Computed values

Q: What does r²SCAN ΔSCF on r²SCAN+rVV10 geometries give for a surface Zn atom (bonded to 3 O; 1.5 Å below the adsorbate-free surface's top heavy atom) beside reacted AlMe3 (split into C2H6Al (on O) and CH3 (on Zn)) on hydroxylated wurtzite ZnO(0001), with 5.6 bridging OH per nm² (coverage 0.92 per nm²) (remark: its lab check passed, but had no case like this; the slab has an unscreened polarization field; the slab's own field lowers the top's lines by roughly 0.2 eV against the substrate's; other products may be lower)?
A: The Zn 2p3/2 core-level shift with respect to the substrate line is 0.64 eV and the initial-state contribution to the Zn 2p3/2 core-level shift relative to the substrate peak is 0.59 eV.